First-principles data

[LAK on r2SCAN geometries] GaN (hexagonal, P63mc) with 6.25% Hg occupancy on the Ga site (2.7×10²¹ cm⁻³), neutral dopants arranged periodically, fixed undoped r2SCAN cell, without spin-orbit interaction (remark: not checked against measurements): CBM energy of the doped crystal relative to the pristine CBM, after alignment at the host cores = -0.106 eV, unfolded spectral weight of the conduction band minimum = 97 %, proportion of the CBM wavefunction residing on Hg = 5.7 %, minority-spin CBM minus majority-spin CBM = 0.072 eV
[transition-state theory on r2SCAN+rVV10] amorphous Hf2Si2O5N2, reaction Si-O + HBr → Si-Br + H-O of one molecule with one Si-O bond, at one 1.61 Å bond picked for a low transition state, with the attacked Si bonded to 3 O and 1 N, and the leaving O to 2 Si at an angle of 176° to the bond (remark: not checked against measurements; a learned potential made the glass; other bonds change too; includes the molecule's move from another atom, where it may react more easily; the attacked bond doesn't fully break; no tunnelling or back reaction): log₁₀ A (pre-exponential factor A in s⁻¹, with zero-point correction, 25 °C) = 13.6, log₁₀ A (pre-exponential factor A in s⁻¹, with zero-point correction, 400 °C) = 13.1, log₁₀ A (pre-exponential factor A in s⁻¹, with zero-point correction, 900 °C) = 12.9
[HSE06 on r2SCAN geometries] cubic AlAs (F4̄3m), Zn substituting for Al at the As core of a 90° Shockley partial, Burgers vector 1/6⟨112⟩, line along ⟨110⟩, glide plane (111), core structure: glide set, with the double-period reconstruction, one defect per 16.1 Å of line (remark: not checked against measurements): lowest-formation-energy charge state in the dislocation core, E_F at midgap = -1 e, thermodynamically stable defect charge state in bulk, midgap Fermi level = -1 e, charge transition level ε(0/-1) in the bulk, relative to the VBM = 0.12 eV
[r2SCAN on HSE06 geometries] α-Al₂O₃ (R3̄c), Zr at the Al position complexed with Zr at the Al position, charge -1, spin 1/2, about Ci symmetry, nucleus: Al with 6 O at 1.83 to 2.11 Å, 2.77 Å from the atom with the most spin, mean of 2 alike: ²⁷Al quadrupolar coupling constant = -7.76 MHz, Voronoi atomic spin population ρ = 0.001 electrons
[r2SCAN ΔSCF on HSE06 geometries] amorphous Al2O3 on amorphous InGaZn4O7, Ga atom (bonded to 3 O at 1.88 to 2.06 Å and 1 Zn at 2.38 Å; 1.7 Å from the defect's centre; 2.2 Å into the amorphous InGaZn4O7 from the interface) at an O vacancy (charge 0; 1.0 Å into the amorphous InGaZn4O7 from the interface) in a stack (remark: atoms' shifts narrowly missed their lab check; one small model of the interface; includes a wider rearrangement of the stack; atoms move off their sites): Ga 2p core-level shift relative to the same atom in the defect-free structure = -0.71 eV
[r2SCAN ΔSCF on r2SCAN+rVV10 geometries] wurtzite ZnO(101̄0) face after fluorination to 11.9 F atoms per nm², F atom (in FXe; bonded to Xe) of reacted XeF2 (split into FXe (on O) and F (on Zn)), adsorbed at an areal density of 0.75/nm² (remark: its lab check passed, but had no case like this; the surface is metastable, as it has a lower form; other products may be lower; less sure, as electrons probably drifted into a level that the hole pulls down): F 1s core ionization energy (relative to the vacuum level of the surface with no adsorbate, calibrated using one experimental peak) = 689.93 eV
[optB88-vdW//rev-vdW-DF2] reaction Si2Cl6* → 2 SiCl3* on Si-terminated CoSi2(111) precovered with 3.4 acac per nm², 1.49 nm² cell, acac: acetylacetonate (remark: the same calculation in rev-vdW-DF2 missed its lab check on clean surfaces' barriers; the surface itself rearranges; the layer rearranges into a lower form than its reference; the layer has a lower arrangement that the search missed; counts from the reactant's rearranged layer; the top may be too high, as its layer is in a higher form than the reactant's; the barrier may be too low, as DFT didn't follow the whole path): reaction barrier measured from the adsorbed reactant = 0.95 eV
[RPBE//rev-vdW-DF2] reaction Rh(CH2CHCHCH2)(Cp)* + O* → Rh(CH2CHCHCH2)* + cyclo[CH(O)CHCHCHCH]* on Rh(211) precovered with 7.9 O per nm², slab cell with a surface area of 1.78 nm² (remark: the surface itself rearranges; the layer rearranges into a higher form than its reference, and a lower one may exist; the clean surface's value is doubtful; only an estimate, as no saddle converged; the clean surface's cell may differ in width): transition-state energy relative to that on the clean surface, both referenced to the gas phase = 4.11 eV
[DFT (LDA)] B-Gd co-doped h-BN-like AlN (12.5% B, 12.5% Gd of cation sites), constrained to be planar, unstressed, disorder represented by a single Al₃₆B₆Gd₆N₄₈ quasirandom cell (remark: not checked against measurements): unit-cell parameter a = 3.385 angstrom, c-axis length = 4.159 angstrom
[hybrid DFT (HSE06)] monoclinic ZrO2 (P21/c), Si on Zr's site next to Ta on Zr's site, charge 0, spin 1/2, about C1 symmetry, nucleus: Ta with 7 O at 1.95 to 2.27 Å, part of the defect, 3.74 Å from the atom with the most spin (remark: transition-metal guests' couplings missed their lab check; this charge is never the stable one; the PAW potential made test molecules' isotropic parts too large; the isotropic part lacks core polarization; in a test radical the isotropic part was over 25% off the all-electron value): isotropic hyperfine interaction parameter for tantalum-181 = -8.56 MHz
[r2SCAN+rVV10] a-SiO₂ with an areal fluorine density of 4.1×10¹⁴ cm⁻², ligand transfer F* + SiCl(CH3)3 → Cl* + SiF(CH3)3, which hands Cl to a top Si atom (originally bonded to 3 O and 1 F), 1.45 nm² slab cell (remark: one patch of a glass that a learned potential made; the surface is metastable, as it has a lower form): atomic charge of the reacting F atom at the transition state from Bader analysis = -0.89 e, atomic charge of the reacting Cl atom at the transition state from Bader analysis = -0.74 e
[DFT (LDA)] Be-doped rock-salt MgO (1 Be replacing Mg in 16 formula units), (001) film clamped to the lattice of NbN, space group Cm, pseudocubic axes a ≤ b (remark: the same calculation in r2SCAN+rVV10 missed its lab check; r2SCAN+rVV10 missed a lab check of how strain shifts anatase's soft mode): proportion of the ionic dielectric response along c arising from the soft phonon = 0.34